First-principles data

Rh(CH₂CHCH₂)₃* dissociation into Rh(CH₂CHCH₂)₂* and CH₂CHCH₂* on I-precovered Rh(111) (3.8 I/nm²), 1.57 nm² surface supercell by harmonic transition-state theory on r2SCAN+rVV10//rev-vdW-DF2 (remark: the same calculation in rev-vdW-DF2 missed its lab check on clean surfaces' barriers; any barrier to entering the layer is left out; only an estimate, as no saddle converged; the slab's lower magnetic state isn't used) => log10 of the reaction probability per collision from the gas (300 °C, if the layer doesn't block it) 0.0
dissociation of adsorbed Al(CH₃)₂Cl into adsorbed Al(CH₃)Cl and CH₃ on the Al/Rh-terminated RhAl(110) surface bearing 5.9 Cl atoms per nm², 1.01 nm² surface supercell by harmonic transition-state theory on r2SCAN+rVV10//rev-vdW-DF2 (remark: the same calculation in rev-vdW-DF2 missed its lab check on clean surfaces' barriers; the barrier may be too high, as the path starts above the reactants' lowest state; the layer rearranges into a higher form than its reference, and a lower one may exist; may be too fast, as any rise to the separated fragments isn't counted) => log10 of the reaction probability per collision from the gas (300 °C, if the layer doesn't block it) -0.7
the reaction SiHCl3* → SiCl3* + H* on Si-terminated Mo3Si(110) precovered with 3.7 PF3 per nm², 1.35 nm² cell by harmonic transition-state theory on r2SCAN+rVV10//rev-vdW-DF2 (remark: the same calculation in rev-vdW-DF2 missed its lab check on clean surfaces' barriers; any barrier to entering the layer is left out; may be too fast, as any rise to the separated fragments isn't counted) => log10 of the reaction probability per collision from the gas (300 °C, if the layer doesn't block it) -3.1
the reaction Al(N(CH3)2)3* → Al(N(CH3)2)2* + N(CH3)2* on Al/Ni-terminated NiAl(110) precovered with 8.5 CO per nm², 1.64 nm² cell by harmonic transition-state theory on r2SCAN+rVV10//rev-vdW-DF2 (remark: the same calculation in rev-vdW-DF2 missed its lab check on clean surfaces' barriers; the surface itself rearranges; any barrier to entering the layer is left out; may be too fast, as any rise to the separated fragments isn't counted) => log10 of the reaction probability per collision from the gas (300 °C, if the layer doesn't block it) -10.4
the reaction HI* → H* + I* on Mo(110) precovered with 1.8 CH2CHCHCH2 per nm², 1.12 nm² cell by harmonic transition-state theory on optB88-vdW//rev-vdW-DF2 (remark: the same calculation in rev-vdW-DF2 missed its lab check on clean surfaces' barriers; the layer has a lower arrangement that the search missed; any barrier to entering the layer is left out; the saddle is mainly another motion than the bond's breaking) => log10 of the reaction probability per collision from the gas (300 °C, if the layer doesn't block it) 0.0
reaction Ir(CH2CHCHCH2)(Cp)* → Ir(CH2CHCHCH2)* + (Cp)* on Ir(111) precovered with 5.6 CO per nm², 1.61 nm² surface supercell by harmonic transition-state theory on r2SCAN+rVV10//rev-vdW-DF2 (remark: the same calculation in rev-vdW-DF2 missed its lab check on clean surfaces' barriers; any barrier to entering the layer is left out; the saddle is mainly another motion than the bond's breaking; may be too fast, as any rise to the separated fragments isn't counted) => log10 of the reaction probability per collision from the gas (300 °C, if the layer doesn't block it) -1.4
decomposition of surface-bound (CH₃)₂NNH₂ to surface-bound CH₃N(CH₂)NH₂ and H on Ru(0001) with 9.8 coadsorbed O atoms per nm², 1.02 nm² surface supercell by harmonic transition-state theory on rev-vdW-DF2 (remark: this method missed its lab check on clean surfaces' barriers; any barrier to entering the layer is left out; may be too fast, as any rise to the separated fragments isn't counted) => log10 of the reaction probability per collision from the gas (300 °C, if the layer doesn't block it) 0.0
SiH₄* → SiH₃* + H* step on a NiSi(111) slab with Ni/Si termination and 1.3 iPr-amd per nm² already adsorbed, 1.54 nm² cell, iPr-amd: N,N'-diisopropylacetamidinate by harmonic transition-state theory on optB88-vdW//rev-vdW-DF2 (remark: the same calculation in rev-vdW-DF2 missed its lab check on clean surfaces' barriers; any barrier to entering the layer is left out; no saddle was found on the path) => log10 of the reaction probability per collision from the gas (300 °C, if the layer doesn't block it) -2.2
the reaction AlH(CH3)2* → Al(CH3)2* + H* on Al-terminated Al3Ti(110) precovered with 10.0 Cl per nm², 1.4 nm² cell by harmonic transition-state theory on r2SCAN+rVV10//rev-vdW-DF2 (remark: the same calculation in rev-vdW-DF2 missed its lab check on clean surfaces' barriers; the layer has a lower arrangement that the search missed; the barrier may be far too high, as the path may not begin at the reactant's lowest pose; the saddle has no imaginary mode on a rigid slab; the surface itself rearranges; may include a further rebuilding of the surface; any barrier to entering the layer is left out) => log10 of the reaction probability per collision from the gas (300 °C, if the layer doesn't block it) -0.1
reaction Ti(CH3)2Cp2* → Ti(CH3)Cp2* + CH3* on Si-terminated C54-TiSi2(111) precovered with 5.5 I per nm², 1.82 nm² surface supercell by harmonic transition-state theory on r2SCAN+rVV10//rev-vdW-DF2 (remark: the same calculation in rev-vdW-DF2 missed its lab check on clean surfaces' barriers; any barrier to entering the layer is left out; no saddle, and the path may rise further; may be too fast, as any rise to the separated fragments isn't counted) => log10 of the reaction probability per collision from the gas (300 °C, if the layer doesn't block it) -1.1
dissociation of adsorbed Co(CO)₃(NO) into adsorbed Co(CO)₃ and NO on the Co/Si-terminated CoSi(100) surface bearing 4.3 I atoms per nm², 1.17 nm² surface supercell by harmonic transition-state theory on rev-vdW-DF2 (remark: this method missed its lab check on clean surfaces' barriers; any barrier to entering the layer is left out; may be too fast, as any rise to the separated fragments isn't counted) => log10 of the reaction probability per collision from the gas (300 °C, if the layer doesn't block it) 0.0
HCl* → Cl* + H* on Si-terminated NbSi₂(101̄2) with 9.1 Cl/nm² preadsorbed, 1.53 nm² surface supercell by harmonic transition-state theory on RPBE//rev-vdW-DF2 (remark: the layer has a lower arrangement that the search missed; the surface itself rearranges; counts from the reactant's rearranged layer; the search may have missed a lower arrangement of the layer; may include a further rebuilding of the surface) => log10 of the reaction probability per collision from the gas (300 °C, if the layer doesn't block it) -15.3
HI(ads) → H(ads) + I(ads) on Al/Co-terminated CoAl(110) with a preadsorbed I coverage of 3.3 nm⁻², 0.91 nm² surface supercell by harmonic transition-state theory on RPBE//rev-vdW-DF2 (remark: any barrier to entering the layer is left out; the saddle is mainly another motion than the bond's breaking) => log10 of the reaction probability per collision from the gas (300 °C, if the layer doesn't block it) -1.9
reaction AlI3* → AlI2* + I* on Al/Sc-terminated Al3Sc(111) precovered with 2.5 (MeCp) per nm², 2.03 nm² surface supercell by harmonic transition-state theory on RPBE//rev-vdW-DF2 (remark: the surface itself rearranges; may include a further rebuilding of the surface; may be too fast, as any rise to the separated fragments isn't counted) => log10 of the reaction probability per collision from the gas (300 °C, if the layer doesn't block it) -9.6
reaction Si3H8* → SiH3SiH2SiH2* + H* on Si-terminated MnP-type RhSi(011) (axes b < a < c) precovered with 4.4 PF3 per nm², 1.58 nm² surface supercell by harmonic transition-state theory on RPBE//rev-vdW-DF2 (remark: the saddle has no imaginary mode on a rigid slab; any barrier to entering the layer is left out) => log10 of the reaction probability per collision from the gas (300 °C, if the layer doesn't block it) -14.8
reaction AlH3(N(CH3)3)* → AlH2(N(CH3)3)* + H* on Al/Ir-terminated IrAl(110) precovered with 15.6 Ir per nm², 1.02 nm² surface supercell by harmonic transition-state theory on optB88-vdW//rev-vdW-DF2 (remark: the same calculation in rev-vdW-DF2 missed its lab check on clean surfaces' barriers; may be too fast, as any rise to the separated fragments isn't counted) => log10 of the reaction probability per collision from the gas (300 °C) 0.0
the reaction Cu(hfac)(cod)* → Cu(cyclo[CCH2CH2CHCHCH2CH2CH])(hfac)* + H* on Al-terminated θ-CuAl2(001) precovered with 1.6 CH3CH(CH2)CH3 per nm², 1.83 nm² cell, cod: 1,5-cyclooctadiene, hfac: hexafluoroacetylacetonate by harmonic transition-state theory on rev-vdW-DF2 (remark: this method missed its lab check on clean surfaces' barriers; the layer has a lower arrangement that the search missed; the barrier may be too high, as the path starts above the reactants' lowest state; the barrier may be too low, as DFT didn't follow the whole path; may be too fast, as any rise to the separated fragments isn't counted) => log10 of the reaction probability per collision from the gas (300 °C, if the layer doesn't block it) 0.0
reaction Ru(C6H6)(chd)* → Ru(chd)* + C6H6* on Al-terminated RuAl(100) precovered with 1.2 chd per nm², 1.61 nm² cell, chd: 1,3-cyclohexadiene by harmonic transition-state theory on RPBE//rev-vdW-DF2 (remark: DFT didn't follow the whole path; may be too fast, as any rise to the separated fragments isn't counted) => log10 of the reaction probability per collision from the gas (300 °C, if the layer doesn't block it) -27.8
the reaction Si2Cl6* → 2 SiCl3* on Si-terminated tetragonal MoSi2(112) precovered with 3.2 PF3 per nm², 1.24 nm² cell by harmonic transition-state theory on rev-vdW-DF2 (remark: this method missed its lab check on clean surfaces' barriers; a lower path may have been missed; only an estimate, as no saddle converged; may be too fast, as any rise to the separated fragments isn't counted) => log10 of the reaction probability per collision from the gas (300 °C, if the layer doesn't block it) -4.9
the reaction SiH3N(CH3)2* → N(CH3)2* + SiH3* on Si-terminated TaSi2(10-12) precovered with 7.9 CH3 per nm², 1.53 nm² cell by harmonic transition-state theory on RPBE//rev-vdW-DF2 (remark: the layer has a lower arrangement that the search missed; the saddle has no imaginary mode on a rigid slab; the surface itself rearranges; the layer rearranges into a higher form than its reference, and a lower one may exist; may be too fast, as any rise to the separated fragments isn't counted) => log10 of the reaction probability per collision from the gas (300 °C, if the layer doesn't block it) -32.6
IrCl(CO)₃* ⟶ Ir(CO)₃* + Cl* on a 19.1 nm⁻² Ir-precovered, Si-terminated IrSi(011) surface (b < a < c), 1.57 nm² surface supercell by harmonic transition-state theory on RPBE//rev-vdW-DF2 (remark: may be too fast, as any rise to the separated fragments isn't counted) => log10 of the reaction probability per collision from the gas (300 °C) 0.0